Simulation summary

[LAK ΔSCF on r2SCAN geometries] amorphous In-Ga-Zn oxide (In:Ga:Zn = 2:3:1), In atom (neighbours O at 2.04, 2.12, 2.12, 2.19 and 2.19 Å; nearest metal Ga at 3.17 Å; 1.83 Å from the defect) at an O vacancy (charge +2; the missing O was bonded to 2 In and 2 Zn; nearest metals In at 1.8 Å, Zn at 2.0 Å, Zn at 2.3 Å, In at 3.0 Å and Ga at 3.3 Å) (remark: not checked against measurements; a learned potential made the glass; without the cell's charged background, about 0.2 eV higher per unit of positive charge): In 3d binding energy relative to the average for indium in the defect-free film = -0.27 eV
[LAK ΔSCF on r2SCAN geometries] amorphous InGaZnO4 of low density (5.53 g/cm³), In atom (with a share of the trapped electrons; neighbours O at 2.09, 2.23, 2.31 and 2.42 Å; nearest metal Zn at 2.79 Å; 1.69 Å from the defect) at an O vacancy with one H 2.7 Å away (charge -1; as H on metal; the missing O was bonded to 2 In and 1 Zn; the metals nearest to the vacant site are Zn at 1.7 Å, In at 1.7 Å, In at 2.3 Å, Zn at 3.2 Å and In at 3.3 Å) (remark: not checked against measurements; a learned potential made the glass; metals trap two of the electrons, and in HSE06 such forms are almost never as stable as charge +1; without the cell's charged background, about 0.2 eV higher per unit of positive charge): In 3d binding energy relative to the average for indium in the defect-free film = -0.51 eV
[r2SCAN ΔSCF] In-Ga-Zn oxide (amorphous, 3:1:1 metal atomic ratio), In atom (neighbours O at 2.06, 2.08, 2.29 and 2.35 Å; H at 1.75 Å; nearest metal Zn at 3.14 Å; 1.75 Å from the defect) at an O vacancy holding one H (charge -1; as H on metal; the missing O was bonded to 4 In; nearest metals In at 2.1 Å, In at 2.1 Å, In at 2.5 Å, In at 2.6 Å and In at 2.8 Å) (remark: not checked against measurements; a learned potential made the glass; it may ionize in a larger cell; metals trap two of the electrons, and in HSE06 such forms are almost never as stable as charge +1; without the cell's charged background, about 0.2 eV higher per unit of positive charge): In 3d binding energy relative to the average for indium in the defect-free film = 0.01 eV
[r2SCAN ΔSCF] In₂O₃ in the amorphous state, In atom (with a share of the trapped electrons; neighbours O at 2.16, 2.22, 2.27 and 2.33 Å; nearest metal In at 2.83 Å; 3.34 Å from the defect) at interstitial H (charge -1; as a hydroxyl; nearest metals In at 2.5 Å, In at 2.6 Å, In at 2.8 Å, In at 2.8 Å and In at 3.0 Å) (remark: not checked against measurements; a learned potential made the glass; it may ionize in a larger cell; metals trap two of the electrons, and in HSE06 such forms are almost never as stable as charge +1; includes a lasting rearrangement of the glass; without the cell's charged background, about 0.2 eV higher per unit of positive charge): In 3d binding energy relative to the average for indium in the defect-free film = -0.30 eV